First-principles data

[r²SCAN] Sc3BC3 (space group P4/mmm), neutral C vacancy (next to 6 Sc), 28-atom cell: average displacement of first-nearest-neighbor atoms away from the defect site = 0.095 angstrom, maximum atomic displacement in the host lattice = 0.106 angstrom
[r²SCAN] K₂FeO₆I (space group No. 225), neutral vacant O site (Va_O), 40-atom supercell (remark: not the ground state): average displacement of first-nearest-neighbor atoms away from the defect site = 0.085 angstrom, maximum atomic displacement in the host lattice = 0.270 angstrom